Crystal, Space group, Functional, Linear pressure coefficient of Eg [meV/GPa], Calculated volume deformation potential of the band gap aV [eV], Calculated volume deformation potential of the minimum direct band gap [eV], "Relative change in magnetic moment per unit volumetric strain, (dM/M)/(dV/V)", Hydrostatic bulk modulus [GPa]
C9H11ClCu2O10, "Cmcm, No. 63", r2SCAN+rVV10, 63.0, -1.20, -1.20, -0.04, 19.0